[MACE-MPA-0 (machine-learned potential)] TiSSe, two-dimensional (2D) nanosheet, uniaxial strain ε_yy = -2.4%, y in-plane and ⊥ shortest lattice vector: energy relative to the unstrained cell = 4.956 meV/atom, uniaxial stress, positive in tension = -1.898 N/m
[EAM (force field)] CoNiCu (I4mm, #107), (100) in-plane biaxial strain of -2%: energy relative to the unstrained cell = 9.067 meV/atom, mean in-plane stress, positive in tension = -6.628 GPa
[Stillinger-Weber (force field)] Cd2Zn6S5Se3 (P3m1, #156), (11-20) in-plane biaxial strain of +1%: energy relative to the unstrained cell = 1.801 meV/atom, mean in-plane stress, positive in tension = 1.285 GPa
[MACE-MPA-0+D3(BJ) (machine-learned potential)] zinc-blende mercury telluride, +1.6% strain applied along the [001] axis: energy relative to the unstrained cell = 0.551 meV/atom, uniaxial stress, positive in tension = 0.321 GPa
[r2SCAN] In5AlN6 (P-4m2, #115), (001) in-plane biaxial strain of +2.25%: energy relative to the unstrained cell = 6.654 meV/atom, mean in-plane stress, positive in tension = 3.230 GPa
[PET-OMAD-S (machine-learned potential)] WMo3C4 (P63/mmc), -1.2% biaxial strain in the (0001) plane: energy relative to the unstrained cell = 6.253 meV/atom, mean in-plane stress, positive in tension = -8.308 GPa
[SevenNet-0 (machine-learned potential)] Pd2Ni2SiGe3 (Pm, #6), biaxially strained by -3% in the (001) plane, cell otherwise fixed: energy relative to the unstrained cell = 28.93 meV/atom, mean in-plane stress, positive in tension = -11.30 GPa
[r2SCAN] K3NbO8 (I-42m, #121), (100) in-plane biaxial strain of +2.4%: energy relative to the unstrained cell = 3.068 meV/atom, mean in-plane stress, positive in tension = 1.644 GPa
[PBEsol] Y2VPO8 (I-4m2, #119), (001) in-plane biaxial strain of -3%: energy relative to the unstrained cell = 20.00 meV/atom, mean in-plane stress, positive in tension = -8.688 GPa
[PET-OMAD-S (machine-learned potential)] HfW3C2 (P63/mmc, #194), (0001) in-plane biaxial strain of +1%: energy relative to the unstrained cell = 2.368 meV/atom, mean in-plane stress, positive in tension = 2.902 GPa
[LDA] pseudocubic cadmium indium selenide, +2.25% shear, axes [110] and [001]: energy relative to the unstrained cell = 1.021 meV/atom, shear stress = 0.544 GPa
[PET-OMat-S (machine-learned potential)] WSSe, two-dimensional (2D) nanosheet, -1% equibiaxial in-plane strain: energy relative to the unstrained cell = 2.993 meV/atom, mean in-plane stress, positive in tension = -1.608 N/m
[PBEsol] RbLaS2 (R-3m, #166), -1.6% strain applied along the [0001] axis: energy relative to the unstrained cell = 1.252 meV/atom, uniaxial stress, positive in tension = -0.796 GPa
[rigid-ion Morse (force field)] MgZnSi2O6 (Cm, #8), (100) in-plane biaxial strain of +1.5%: energy relative to the unstrained cell = 3.972 meV/atom, mean in-plane stress, positive in tension = 4.223 GPa
[rigid-ion Morse (force field)] Zr2GeSiO8 (P-4m2, #115), (100) in-plane biaxial strain of +1.5%: energy relative to the unstrained cell = 3.961 meV/atom, mean in-plane stress, positive in tension = 1.699 GPa
[CHGNet 0.3.0 (machine-learned potential)] Zr3TiZn8 (R3m), +2.25% uniaxial strain along [0001], other dimensions held: energy relative to the unstrained cell = 3.036 meV/atom, uniaxial stress, positive in tension = 2.602 GPa